Simulation summary

When F interstitial in a TiN(001)/monoclinic HfO$_{2}$(010)/TiN(001) stack containing 7.5 additional O per nm² (0.6 Å from the electrode's outer plane at interface 1, 9.4×10¹³ per cm²) is calculated with HSE06 (remark: one site in one model; includes a wider rearrangement of the stack; only its sign was checked against measurements), the electron Schottky barrier shift (positive if the effective work function rises) is 0.20 eV. When V_O in TiN(001)/a-ZrO$_{2}$/TiN(001) with 5.2 additional O/nm² (4.1 Å from the electrode's outer plane at interface 1, in the amorphous ZrO2, at a site bonded to 3 Zr, 8.6×10¹³ per cm²) is calculated with r2SCAN (remark: one site in one model; only metastable here; includes a wider rearrangement of the stack; only its sign was checked against measurements), the electron Schottky barrier shift (positive if the effective work function rises) is -0.25 eV. When an N vacancy in a stack of orthorhombic Hf0.5Zr0.5O2 between TiN(111) electrodes with 5.6 more O per nm² (3.5 Å inside the electrode from interface 1, at a site bonded to 6 Ti, 6.3×10¹³ per cm²) is calculated with PBEsol (remark: one site in one model; the oxide holds a little charge at the Fermi level; only its sign was checked against measurements), the electron Schottky barrier shift (positive if the effective work function rises) is -0.01 eV.